| Crystal | System | Theory | Remark | Result |
|---|---|---|---|---|
| O vacancy in the vicinity of the a-SiO$_{2}$/a-HfO$_{2}$ interface | 2.7 Å into the amorphous HfO2 from interface 1 | HISS | one site in one model; includes a wider rearrangement of the stack; a lower structure may be missing; the same calculation in HSE06 missed its lab check | (+2/+1) charge transition level above the VBM of amorphous HfO$_{2}$ 4.66 eV |
| interstitial-type O defect near the boundary of non-crystalline HfO$_{2}$ on non-crystalline Al$_{2}$O$_{3}$ | 1.5 Å into the amorphous Al2O3 from interface 1, bonded to 2 O at charge +2, bonded to 2 Al + 1 Hf at charge -2 | TASK | one site in one model; a metastable level in HSE06; not converged with the cell's size; the same calculation in HSE06 missed its lab check | (0/-1) charge transition level above the VBM of amorphous HfO$_{2}$ 1.72 eV |